First-principles data

Ba₃AlF₉ [Pnma], native Ba interstitial by HSE06 (remark: further charges may be stable) -> transition level above valence band (+2/+1) 7.43 eV, transition level below conduction band (+2/+1) 1.51 eV
α-quartz SiO2 [P3221], C on O's site next to N on O's site by PBE0 -> transition level above valence band (+1/0) 3.86 eV
L10 FePd [P4/mmm], dilute Ge solute by r2SCAN (remark: it replaces Fe; with a chemical potential of -0.02 eV for the replaced atom) -> heat of solution from its element -0.60 eV
cinnabar (HgS) [P3₂21], P substitutional on S by r2SCAN+rVV10 with HSE06 band edges -> emission width at 300 K (electron capture at charge 0) 0.39 eV
Al₂(CN₂)₃ [R3̄c], self-trapped hole polaron by r2SCAN -> trapping energy 0.24 eV, level above valence band 1.01 eV, distortion energy 0.77 eV
BaCu2Ge2O7 [Pnma], (100) surface, ending in O over BaGe2, 2 O and 4 O by r2SCAN -> empty surface states below conduction bottom 0.14 eV, tensile surface stress averaged over directions 0.9 N/m
TmIrSn(0001) slab [P6̄2m], Tm₃Ir-terminated, with Ir₂Sn₃ beneath and, on the other side, Ir₂Sn₃-terminated, with Tm₃Ir beneath by r2SCAN -> mean surface energy 1.61 J/m², mean tensile surface stress averaged over directions 0.8 N/m
CuSbSe₃ [Cmc2₁] by r2SCAN+rVV10 -> layer thickness between outermost nuclei 6.96 Å, layer spacing in the crystal 9.50 Å, shortest contact between layers 3.44 Å
La₃GaO₆ [Cmc2₁], N substitutional on O, position 4a, x/a = 0, y/b = 0.45, z/c = 0.7 by HSE06 -> transition level above valence band (+3/+2) 1.32 eV, transition level below conduction band (+3/+2) 4.16 eV, transition level above valence band (0/-1) 2.37 eV, transition level below conduction band (0/-1) 3.11 eV
Na₂Te₂O₅ [C2/c], H at an interstitial site, at the chemical potential limit most favorable to the defect by r2SCAN with HSE06 band edges (remark: further charges may be stable) -> formation energy with Fermi level in mid gap 0.85 eV
Ba3V2O7 [I4/mmm], (112) surface, ending in BaO over 2 O by r2SCAN+U -> surface energy 0.8 J/m2
BiIn3S6 [P21/m], neutral S vacancy, site 2e at 0.15 0.25 0.11, S-rich by r2SCAN+rVV10 -> unrelaxed formation energy 3.17 eV, change of net moment 0.0 μB